Simulation summary

crystal & symmetry & case & theory & remark & result \\
\hline
near-interfacial C_i defect in the Al$_2$O$_3$-on-4H-SiC(0001) structure & - & 3.6 Å into the 4H-SiC from interface 2, the C face, (000-1), of 4H-SiC against Al2O3, bonded to 1 C + 3 Si at charge +2, bonded to 1 C + 3 Si at charge -2 & TASK & one site in one model; shallow levels aren't counted; includes a wider rearrangement of the stack & trap charge state in equilibrium with E$_F$ at E$_v$ of 4H-SiC 2 e; stable charge q for a Fermi energy at the 4H-SiC conduction-band edge -2 e \\
hydroxylated monoclinic ZrO$_2$($\bar{1}$11) surface (4.5 bridging OH/nm²) & - & C atom (bonded to 3 H and N; one of 8 alike) of intact adsorbed Ti(NMe2)4, adsorbate coverage of 0.75 per nm² & PBEsol ΔSCF on r2SCAN+rVV10 geometries & its lab check passed, but had no case like this; a bond of the surface opens & C 1s core-level binding energy (CLBE, from the surface's pre-adsorption vacuum level, aligned to one measured peak) 289.96 eV \\
monoclinic HfO2 & P21/c & C on O's site next to Si on Hf's site, charge -1, spin 1/2, on the O site with 4 Hf at a mean 2.20 Å, about C1 symmetry, nucleus: Hf with 6 O at 2.03 to 2.26 Å and 1 C at 2.38 Å, 2.38 Å from the atom with the most spin & PBEsol on HSE06 geometries & this charge is never the stable one; the isotropic part lacks core polarization & ¹⁷⁷Hf Fermi contact hyperfine interaction 73.6 MHz; ¹⁷⁷Hf anisotropic hyperfine parameter b (A∥ = a + 2b) 9.68 MHz \\
AlF$_3$ & - & recoil event initiated on the aluminum sublattice, α-AlF$_3$ structure, struck atom bonded to 6 F, 176-atom cell, T = 0 K, recoil along [-0.73 1 -0.27 0.68] (four-index hexagonal axes), 43° off the nearest bond vector, passing 0.8 Å from the F atom 3.6 Å ahead & r2SCAN molecular dynamics & - & greatest distance of the primary recoil atom from its original site for an initial kinetic energy of 29.7 eV 3.62 Å \\
gaseous AsH(OiPr)2 & - & name: diisopropoxyarsine & binary-encounter-Bethe (BEB) theory on Hartree-Fock orbitals with an ωB97M-V threshold & not checked against measurements & total electron ionization cross section at 70 eV 21.9 Å²; total electron ionization cross section at 100 eV 21.6 Å²; total electron ionization cross section at 200 eV 17.4 Å²; total electron ionization cross section at 500 eV 10.3 Å²; total electron ionization cross section at 1000 eV 6.28 Å² \\
Ge diffusion in bulk Ir & - & - & RPBE & the same calculation in r2SCAN missed its lab check & Ge_Ir–V_Ir pair migration barrier 2.06 eV \\
a Si dangling bond (backed by two C and one N) with P in place of the Si near the interface of nitrided SiO2 on 4H-SiC(11-20) & - & 0.7 Å into the 4H-SiC from interface 2 & hybrid DFT (HSE06) & one site in one model; this method missed its lab check & Fermi contact term of the P$\bar{3}$1 hyperfine interaction on the highest-spin-density atom, charge state +1 1171.2 MHz \\
gaseous AuC10H17N2 in the saturated vapor over solid Au2(C10H17N2)2 (C10H17N2 has SMILES CC1(C)CC2CC(C)(C)[N-]C2=N1) & - & Pbca molecular crystal, 4 f.u. per primitive cell & PBE0-D4//rev-vdW-DF2 & the same calculation in rev-vdW-DF2 missed its lab check on differences between like compounds; melting and decomposition are ignored; this method overstates metal-organics' vapor pressures, on average over tenfold & molar fraction at a saturation vapour pressure of 1 Torr 1.5e-21 \\
non-crystalline In-Zn oxide of metal composition In:Zn = 1:2 & - & O atom (bonded to 1 In and 3 Zn at 1.96 to 2.23 Å) (the higher in coupling of 2 such), pristine, quenched model 4 & HSE06 on r2SCAN geometries & such values missed their lab check; a learned potential made the glass & nuclear quadrupole coupling constant C_Q of ¹⁷O 2.79 MHz \\
4H-SiC & - & F in an interstitial position neighboring Sc substituting for Si, 4H polytype, charge -1, spin 1/2, on the quasi-cubic site of Si, about C1 symmetry, nucleus: F with 3 Si at 1.88 to 2.14 Å and 1 Sc at 2.11 Å, part of the defect, 2.21 Å from the atom with the most spin & hybrid DFT (HSE06) & this charge is never the stable one; in a test radical the isotropic part was over 25% off the all-electron value & a$_{iso}$(¹⁹F) 45.0 MHz; ¹⁹F dipolar hyperfine coupling T (A∥ = A$_{iso}$ + 2T) 39.1 MHz \\
t-HfO$_2$ (space group P42/nmc) with 1.56% of the anion sites occupied by Se & - & variable-cell relaxation to zero stress, Hf$_{32}$O$_{63}$Se supercell & r2SCAN+rVV10 & not checked against measurements; the tetragonal cell is distorted, and is tetragonal only on average; the cell is held, and may deform if free & average high-frequency dielectric constant ε$_∞$ 4.77 \\
interface-adjacent O interstitial in the Al$_2$O$_3$/Al$_{0.25}$Ga$_{0.75}$N(0001) heterostructure & - & 5.4 Å into the Al0.25Ga0.75N from interface 2, the N face, (000-1), of Al0.25Ga0.75N against Al2O3, bonded to 2 Al + 2 Ga at charge +2, bonded to 2 Al + 1 N at charge 0 & hybrid DFT (HSE06) & one site in one model; includes a wider rearrangement of the stack; the defect moves or rebonds away from this site; this method missed its lab check & spacing of the (q/q−1) and (q+1/q) charge transition levels, U_eff = ε(q/q−1) − ε(q+1/q), at q = +1 -0.20 eV \\
interstitial F in amorphous In-Ga-Zn oxide (In:Ga:Zn = 1:2:1) & - & at a site where it rests at charge -1 as a fluoride ion, with F bonded to Ga at 1.87 Å, In at 2.18 Å, Fermi level at the conduction band minimum, against ½F2 & HSE06 (relaxed in HSE06) & a learned potential made the glass; not checked against measurements; one site in one model; may include the glass's own relaxation; includes a lasting rearrangement of the glass & charged-state formation energy (q = -1) -3.99 eV \\
one Ir adatom on the clean monoclinic WO$_3$(001) surface & - & prior to any reaction with the substrate & HSE06+D3(BJ)//r2SCAN+rVV10 & the same calculation in r2SCAN+rVV10 missed its lab check; an atom lies within the surface & −E$_{ads}$, relative to the free atom (positive for stable adsorption) 3.00 eV \\
RuSi & Pm-3m & free-standing 2.27 nm thick (110) film, 11 atomic layers, 300 K, current along [001], by projection on atomic spheres & DFT (r2SCAN) & - & fraction of the ballistic conductance carried by layer 1 from the top (Ru/Si) 17.7 %; fraction of the ballistic conductance carried by layer 2 from the top (Ru/Si) 8.4 %; fraction of the ballistic conductance carried by layer 3 from the top (Ru/Si) 8.0 %; fraction of the ballistic conductance carried by layer 4 from the top (Ru/Si) 6.6 %; fraction of the ballistic conductance carried by layer 5 from the top (Ru/Si) 6.2 %; fraction of the ballistic conductance carried by layer 6 from the top (Ru/Si) 6.2 % \\
hexagonal GaN & - & Li substituting for Ga neighboring Ge substituting for Ga, lowest formation energy configuration for each q & hybrid DFT (HSE06) & not checked against measurements & Ω$_{rel}$ at q = 0 1.0 Å^3; slope of the defect formation energy versus biaxial strain in the (001) plane (tensile positive) for charge state 0 -47 meV/%; rate of change of the formation energy with uniaxial-stress tensile strain along [100], q = 0, lowest value over orientations -18 meV/%; rate of change of the formation energy with uniaxial-stress tensile strain along [100], q = 0, highest value over orientations -15 meV/% \\